First-principles data

We ran the study of a defect (r2SCAN+rVV10, along one configuration coordinate) on Pb at the Sn position in SnPOF7 (space group Pbca, no. 61) and found that its defect emission linewidth (FWHM) at T = 300 K is 0.84 eV and its HR factor of the defect is 51.1.